Calculated properties

mercury telluride (HgTe) in C2/c was studied in r²SCAN, where its net magnetization equals 0.00 μ_B/atom.

Within r²SCAN+rVV10, Bi2O2Te in I4/mmm is found to have a net magnetization of 0.00 μ_B/atom.

Nb3SrO6 in R32 was studied in PBEsol, where its net magnetization equals 0.00 μ_B/atom.

PaYBr8 in P2/c was studied in r²SCAN+rVV10, where its net magnetization equals 0.00 μ_B/atom.

Be5Ge3Si2N10 in Pm was studied in PBE, where its net magnetization equals 0.00 μ_B/atom.

Within r²SCAN+U, Fe2KO3 in Cm is found to have a net magnetization of 0.00 μ_B/atom.

Within r²SCAN, CsK2HoP2O8 in P-3m1 (remark: 4f moments left out) is found to have a net magnetization of 0.00 μ_B/atom.

Ir3Os6Ta in P2_1/m was studied in r²SCAN, where its net magnetization equals 0.00 μ_B/atom.